{"compound": "zirconium orthogermanate (ZrGeO4)", "space_group": "P4/nbm, tetragonal", "method": "HSE", "effective mass of electrons [m₀]": 1.12}
{"compound": "Sn5Ni5NbZr4", "space_group": "R3m, rhombohedral", "system": "Al dopant on a Sn site (site 5 of 5), 1 in 15", "method": "r²SCAN", "unit-cell edge length a [Å]": 4.292, "lattice parameter c [Å]": 52.63, "⟨d_NN⟩ (dopant site, 4-fold coordination) [Å]": 2.590, "change in average atomic volume [%]": -0.525}
{"compound": "Sn2PdLa (001)", "space_group": "Cmcm, orthorhombic", "system": "4.6 Å film", "method": "optB88-vdW", "work function φ [eV]": 4.3}
{"compound": "V5Se4", "space_group": "I4/m", "system": "Si substituting for V (12-fold site), 6.67% Si", "method": "GGA-PBEsol", "density of states within about 0.4 eV of the Fermi energy [states/eV per atom]": 0.850}
{"compound": "NbZr4C4", "space_group": "I4/m, tetragonal", "system": "Hf dopant on a Zr site, 1 in 16", "method": "N12", "density of states within about 0.4 eV of the Fermi energy [states/eV per atom]": 0.416}
{"compound": "PdSi2P3", "space_group": "Imm2, orthorhombic", "system": "S dopant on a P site (next to 2 Pd and 2 Si), 1 in 15", "method": "r2SCAN+SOC", "remark": "doubtful: the average over energy may be far from the value at the Fermi level itself, and can even change the other way", "density of states within about 0.4 eV of the Fermi energy [states/eV per atom]": 0.159}
{"compound": "In4P3As", "space_group": "R3m", "system": "(11-20) surface, 6.3 Å film", "method": "HSE", "calculated lowest direct bandgap [eV]": 1.495}
{"compound": "TiTaNbHfC4", "space_group": "P-1, triclinic", "method": "r2SCAN+SOC", "remark": "doubtful: it includes the strain energy of another functional's geometry", "energy relative to the composition-weighted average of HfNbTi2C4 and HfNbTa2C4 in their C2/m forms [meV per atom]": -17.62}
{"compound": "ZnSr3N", "space_group": "Pm-3m, cubic", "system": "neutral Zn vacancy, 35-atom cell", "method": "rev-vdW-DF2", "density of states within about 0.4 eV of the Fermi energy [states/eV per atom]": 0.749}
{"compound": "GaRu2P", "space_group": "P4/mmm, tetragonal", "system": "neutral Ga vacancy, 32-atom cell, from the pure elements", "method": "GGA-PBEsol", "energy of formation [eV]": 1.6}
{"compound": "Hf2PSeS", "space_group": "P1, triclinic", "method": "r2SCAN+D3(BJ)", "D_calc [g/cc]": 7.886, "nearest-neighbor distance averaged over all atoms [Å]": 2.567, "unit-cell edge length a [Å]": 6.333, "lattice parameter b [Å]": 6.333, "lattice parameter c [Å]": 9.311, "mean separation ⟨d⟩ between selenium and its 3 closest neighbors [Å]": 2.654}
{"compound": "IrCs2ClBr5 (100)", "space_group": "I4mm, tetragonal", "system": "3.7 Å film", "method": "r2SCAN+D3(BJ)-ATM", "remark": "doubtful: it includes the strain energy of another functional's geometry", "surface energy γ [J/m^2]": 0.2}
{"compound": "FeRu2HfC", "space_group": "P4/mmm, tetragonal", "system": "neutral Hf vacancy, 30-atom cell", "method": "GGA-PBEsol", "density of states within about 0.4 eV of the Fermi energy [states/eV per atom]": 0.767, "spin polarisation of the electronic states near the Fermi level [%]": -20.07, "net spin magnetic moment per cell [μB]": 2.452, "largest on-site spin moment [μB]": 0.575}
{"compound": "LaPdTl", "space_group": "P31m", "method": "r²SCAN", "density of states within about 0.4 eV of the Fermi energy [states/eV per atom]": 0.612}
{"compound": "AlGaPSb", "space_group": "P2/m, monoclinic", "system": "neutral Ga on the P site, 32-atom cell", "method": "r²SCAN", "average displacement of first-nearest-neighbor atoms away from the defect site [Å]": 0.047, "largest displacement of a host atom [Å]": 0.134}
{"compound": "SrCa3Ge2O8", "space_group": "Amm2", "method": "HSE", "energy relative to the composition-weighted average of Ca2GeO4 and Sr2GeO4 in their I4/mmm forms [meV per atom]": 9.648}
{"compound": "ZnAu8Hf2", "space_group": "Immm, orthorhombic", "method": "GGA-PBEsol", "minimum optical phonon frequency ω_min at the Γ point (imaginary modes negative) [1/cm]": -34.68}
{"compound": "hafnium diantimonide (HfSb2)", "space_group": "I4/mcm, tetragonal", "method": "PET-OMat-S (machine-learned potential)", "enthalpy of formation [eV/atom]": -0.4}
{"compound": "Zn2MgS3", "space_group": "I-4m2, tetragonal", "system": "neutral Cu at an interstitial site, 30-atom cell, from the pure elements", "method": "PBEsol+D3(BJ)", "remark": "doubtful: it includes the strain energy of another functional's geometry", "energy of formation [eV]": 2.6}
{"compound": "Mn3Nb6O11", "space_group": "P-3m1, trigonal", "system": "neutral O vacancy (next to 4 Nb), 40-atom cell", "method": "r2SCAN+rVV10", "remark": "not the ground state; doubtful: the moment doesn't fit the electron count, so bands are partly filled on this k-mesh", "net spin magnetic moment per cell [μB]": 29.88, "largest on-site spin moment [μB]": 4.336}
{"compound": "tantalum tetratelluride (TaTe4)", "space_group": "C2/c, monoclinic", "system": "Pd dopant on a Ta site, 1 in 6", "method": "HSE", "remark": "doubtful: it includes the strain energy of another functional's geometry", "substitution energy E_sub [eV]": 1.5}
{"compound": "ScSe2", "space_group": "P-1, triclinic", "method": "r²SCAN", "calculated lowest direct bandgap [eV]": 1.835}
{"compound": "Ga2AgAsSe2 (100)", "space_group": "I-4m2, tetragonal", "system": "8.0 Å film", "method": "r²SCAN", "work function φ [eV]": 4.5}
{"compound": "ordered Ga0.75Al0.25N (010)", "space_group": "Cm, monoclinic", "system": "4.7 Å film", "method": "r²SCAN", "surface energy γ [J/m^2]": 2.2}
{"compound": "mercury(II) sulfide (HgS)", "space_group": "Cmc2_1, orthorhombic", "method": "GGA-PBEsol", "K_0 [GPa]": 60, "experiment": "HgS (cinnabar, P3121): bulk modulus 19.4 GPa (diamond-anvil powder XRD)"}
{"compound": "W2Mo3S10", "space_group": "Cm", "system": "sheet, 2 layers", "method": "N12", "remark": "doubtful", "electron affinity [eV]": 4.1}
{"compound": "CoNbHfSi2 (010)", "space_group": "C2/m, monoclinic", "system": "7.6 Å film", "method": "HSE", "calculated band-gap energy [eV]": 0.0}
{"compound": "Mg8SiSn3", "space_group": "Pm-3m", "method": "DFT-LDA", "enthalpy of formation [eV/atom]": -0.2}
{"compound": "CdZn4Se4Te", "space_group": "I-4m2", "method": "GGA-PBEsol", "remark": "without LO-TO splitting", "highest phonon wavenumber at q = 0 (without LO–TO splitting) [1/cm]": 227}
{"compound": "Mg4ZnSe5", "space_group": "I-4m2", "method": "r²SCAN", "calculated band-gap energy [eV]": 2.9}
{"compound": "Cs2VOF5", "space_group": "I4mm", "system": "(100) surface, 9.3 Å film", "method": "PET-OMAD-S (machine-learned potential)", "surface energy γ [J/m^2]": 0.1}
{"compound": "AlPd2", "space_group": "Pnma, orthorhombic", "method": "DFT-LDA", "calculated band-gap energy [eV]": 0.0}